First-principles data

Formula & Symmetry & Case & Theory & Remark & Result \\
\hline
CuFePd2 & No. 139 & - & hybrid DFT (HSE06) & doubtful: the cells may be in different spin or electronic states, so their differences needn't come from the stated change & electronic DOS in a window of about ±0.2 eV centered on the Fermi energy 0.289 states/eV per atom; spin polarization near the Fermi level -39.96 %; largest local spin magnetic moment μ_spin 3.721 μB \\
Ti2VMoC4 & R3m & - & r2SCAN-L & - & electronic DOS in a window of about ±0.2 eV centered on the Fermi energy 0.466 states/eV per atom \\
(001)-oriented BiMg6Sn5 surface & No. 71 & thickness t = 21.7 Å & DFT-PBEsol & - & electronic DOS in a window of about ±0.2 eV centered on the Fermi energy 0.471 states/eV per atom \\
(10-10)-oriented HfP2Sc surface & No. 166 & thickness t = 6.4 Å & MS0 & - & electronic DOS in a window of about ±0.2 eV centered on the Fermi energy 0.640 states/eV per atom \\
Cu2Ni5Ti & No. 139 & - & DFT-PBEsol & - & electronic DOS in a window of about ±0.2 eV centered on the Fermi energy 0.701 states/eV per atom; Voigt–Reuss–Hill shear modulus 85.57 GPa; Young's modulus E in the Hill approximation 225.5 GPa; elastic stiffness c11 284.3 GPa; elastic stiffness c12 152.0 GPa; elastic stiffness c13 181.4 GPa \\
(110)-oriented GePt5 surface & No. 12 & thickness t = 4.5 Å & BEEF-vdW & - & electronic DOS in a window of about ±0.2 eV centered on the Fermi energy 1.219 states/eV per atom \\
Bi2Pd5Sr & - & film, in (001) orientation,, film thickness ~12 Å, plane indexed on the ordered lattice, Sb replacing the outermost Bi atoms & SCAN+rVV10 & - & electronic DOS in a window of about ±0.2 eV centered on the Fermi energy 0.720 states/eV per atom \\
Au4PdSc & - & film, in (010) orientation,, film thickness ~9 Å, plane indexed on the ordered lattice, Ag replacing the outermost Au atoms & DFT-PBEsol & - & electronic DOS in a window of about ±0.2 eV centered on the Fermi energy 0.509 states/eV per atom \\
UPt3 & P63/mmc & (10-10) surface, 9.8 Å film & DFT (r2SCAN) & doubtful: the cell isn't fully relaxed & electronic DOS in a window of about ±0.2 eV centered on the Fermi energy 0.883 states/eV per atom; spin polarization near the Fermi level 47.19 %; largest local spin magnetic moment μ_spin 2.149 μB \\
(100)-oriented In3MgSr surface & No. 119 & thickness t = 9.3 Å & DFT-PBEsol & doubtful & electronic DOS in a window of about ±0.2 eV centered on the Fermi energy 0.478 states/eV per atom \\
SSb2Sc3 & No. 164 & - & SCAN+rVV10 & - & electronic DOS in a window of about ±0.2 eV centered on the Fermi energy 0.332 states/eV per atom \\
Hf2NbWC4 & C2/m & (010) surface, 7.9 Å film & hybrid DFT (HSE06) & - & electronic DOS in a window of about ±0.2 eV centered on the Fermi energy 0.268 states/eV per atom \\
AlMoNiTa & No. 216 & - & DFT (r2SCAN) & - & electronic DOS in a window of about ±0.2 eV centered on the Fermi energy 0.330 states/eV per atom; average band velocity magnitude at EF 2.257 10⁵ m/s \\
In4Rh5Zr & No. 123 & - & SOGGA & - & electronic DOS in a window of about ±0.2 eV centered on the Fermi energy 0.464 states/eV per atom \\
Sc3Rh2PdGa3 & P-62m & - & optB88-vdW & doubtful & electronic DOS in a window of about ±0.2 eV centered on the Fermi energy 0.658 states/eV per atom \\
(100)-oriented MoNi4 surface & No. 87 & thickness t = 8.5 Å & DFT-PBEsol & - & electronic DOS in a window of about ±0.2 eV centered on the Fermi energy 1.047 states/eV per atom \\
Ag2GaS4Sr & - & film, in (100) orientation,, film thickness ~10 Å, plane indexed on the ordered lattice, Se replacing the outermost S atoms & DFT-PBEsol & - & electronic DOS in a window of about ±0.2 eV centered on the Fermi energy 0.444 states/eV per atom \\
(111)-oriented Cu3Au-type Ni3Pt surface & - & thickness t = 6.2 Å & HSEsol & - & electronic DOS in a window of about ±0.2 eV centered on the Fermi energy 0.330 states/eV per atom; spin polarization near the Fermi level -52.99 %; largest local spin magnetic moment μ_spin 1.150 μB \\
LaPd4Sn6 & - & film, in (001) orientation,, film thickness ~10 Å, plane indexed on the ordered lattice, Pb replacing the outermost Sn atoms & hybrid DFT (HSE06) & - & electronic DOS in a window of about ±0.2 eV centered on the Fermi energy 0.329 states/eV per atom \\
(101)-oriented Ge3Nb4Ti surface & No. 140 & thickness t = 9.0 Å & DFT (r2SCAN) & - & electronic DOS in a window of about ±0.2 eV centered on the Fermi energy 0.647 states/eV per atom \\
Ta5RhPt4 & P4/mmm & (101) surface, 11.1 Å film & DFT-PBEsol & - & electronic DOS in a window of about ±0.2 eV centered on the Fermi energy 0.957 states/eV per atom \\
(001)-oriented GeNiZr surface & No. 62 & thickness t = 3.6 Å & DFT (LDA) & - & electronic DOS in a window of about ±0.2 eV centered on the Fermi energy 0.972 states/eV per atom \\
GeHfNb2 & - & film, in (001) orientation,, film thickness ~8 Å, plane indexed on the ordered lattice, Ta replacing the outermost Nb atoms & hybrid DFT (HSE06) & - & electronic DOS in a window of about ±0.2 eV centered on the Fermi energy 0.675 states/eV per atom \\
(100)-oriented Co2Cu5 surface & No. 12 & thickness t = 4.1 Å & hybrid DFT (HSE06) & doubtful: the cells may be in different spin or electronic states, so their differences needn't come from the stated change & electronic DOS in a window of about ±0.2 eV centered on the Fermi energy 0.250 states/eV per atom; spin polarization near the Fermi level -10.23 %; largest local spin magnetic moment μ_spin 2.190 μB \\
LaNiSi2 & No. 166 & - & DFT (r2SCAN) & - & electronic DOS in a window of about ±0.2 eV centered on the Fermi energy 0.371 states/eV per atom; average band velocity magnitude at EF 5.559 10⁵ m/s \\
CrFe2Al & P4/mmm & (110) surface, 7.8 Å film & DFT-PBEsol & doubtful & electronic DOS in a window of about ±0.2 eV centered on the Fermi energy 1.027 states/eV per atom; spin polarization near the Fermi level -36.21 %; largest local spin magnetic moment μ_spin 1.008 μB \\
Fe2Te & P-3m1 & sheet, 1 layer & r2SCAN+SOC & - & electronic DOS in a window of about ±0.2 eV centered on the Fermi energy 0.593 states/eV per atom; largest local spin magnetic moment μ_spin 2.745 μB; magnitude of the largest atomic orbital magnetic moment 0.064 μB \\
InSb-IV & Cmcm & (110) surface, 8.7 Å film & DFT-PBEsol & doubtful: the cells may differ in a second way, such as a distortion that only some of them made, so their differences needn't come from the stated change & electronic DOS in a window of about ±0.2 eV centered on the Fermi energy 0.389 states/eV per atom \\
(110)-oriented ordered PdIn0.5Ga0.5 surface & No. 123 & thickness t = 4.3 Å & hybrid DFT (HSE06) & - & electronic DOS in a window of about ±0.2 eV centered on the Fermi energy 0.376 states/eV per atom \\
(001)-oriented CoLaSr surface & No. 63 & thickness t = 7.9 Å & hybrid DFT (HSE06) & - & electronic DOS in a window of about ±0.2 eV centered on the Fermi energy 0.838 states/eV per atom \\
Mo8Ru & No. 139 & - & DFT (r2SCAN) & - & electronic DOS in a window of about ±0.2 eV centered on the Fermi energy 0.876 states/eV per atom \\
(001)-oriented Ru2W surface & No. 141 & thickness t = 11.7 Å & hybrid DFT (HSE06) & - & electronic DOS in a window of about ±0.2 eV centered on the Fermi energy 0.631 states/eV per atom \\